First-principles data

Mo₃Cr₂C₂N₃ (I4mm, #107) by MS1 (remark: doubtful) => magnetic moment per atom 0.41 μB/atom
CuAs₂O₆ (P-1, #2), under uniaxial strain of -2.4% in the [010] direction, other dimensions fixed by HSE06+D3 => magnetic moment per atom 0.11 μB/atom
KRuBi₂O₆ (R3, #146), (0001) plane strained biaxially by -3.6% by DFT-LDA => magnetic moment per atom 0.05 μB/atom
VPtS2Se2 (Pm) by HSE06+D3(BJ) => magnetic moment per atom 0.17 μB/atom
Na3CrH6 (C2/m) by PBEsol+SOC => magnetic moment per atom 0.30 μB/atom
LiVS2 (C2/m) by HSE06 hybrid DFT => magnetic moment per atom 0.00 μB/atom
TaNi7 (Fm-3m), on the lattice of CrNi7 by r2SCAN meta-GGA => magnetic moment per atom 0.27 μB/atom
Fe₆GaSi (R-3m, #166) by DFT (PBEsol) => magnetic moment per atom 1.34 μB/atom
FeTlO₃ (R-3, #148), under +2.25% shear between [1-100] and [11-20] by r2SCAN meta-GGA => magnetic moment per atom 0.00 μB/atom
rutile vanadium dioxide, up-up-down-down antiferromagnetic order by r2SCAN meta-GGA => magnetic moment per atom 0.00 μB/atom
ErSeI (Pmmn), -0.5% biaxial strain in the (001) plane by r2SCAN+D3(BJ) (remark: not the ground state) => magnetic moment per atom 1.00 μB/atom
CeOBiS₂ (P4/nmm, #129) by rev-vdW-DF2 => magnetic moment per atom 0.15 μB/atom